- bilayer of ZrSSe (S-Zr-Se from the bottom) on GaSe midway between AbbA BaC and AbbA CbA stacking, stacking order: bottom → top, anions: uppercase, in-plane lattices: strained to match: optB86b-vdW (remark: not checked against measurements; sensitive to the choice of valence shells) sliding energy relative to the AbbA BaC registry 5.91 meV per unit cell, interlayer distance between facing atomic planes 3.193 Å